According to HSE06, trigonal Mg2CdZnS4 in P3m1, no. 156 (+2.4% (0001) biaxial strain, out-of-plane dimension fixed) has an electron effective mass of 0.23 mₑ. At the TPSS level, In6WO12 in R-3 (+3.6% uniaxial strain along [0001]) shows an electron effective mass of 0.23 mₑ. At the LDA level, triclinic C2H14F4O5TeZr in P-1, no. 2 (remark: doubtful) shows an electron effective mass of 4.10 mₑ. At the SCAN level, monoclinic InAl2P3 in C2/m, no. 12 (at 0.5 gigapascals) (remark: doubtful) shows an electron effective mass of 0.25 mₑ. At the rev-vdW-DF2 level, tetragonal SiH8 in I-4m2, no. 119 (at 0.5 gigapascals) (remark: doubtful) shows an electron effective mass of 0.79 mₑ. According to HSE06+D3, monoclinic AsOF in Cc, no. 9 has an electron effective mass of 0.84 mₑ. At the LAK level, 2H-tungsten(IV) telluride (at 1 gigapascals) shows an electron effective mass of 0.42 mₑ. At the LDA level, rhombohedral HgPb3Se2Te2 in R3m, no. 160 shows an electron effective mass of 0.15 mₑ.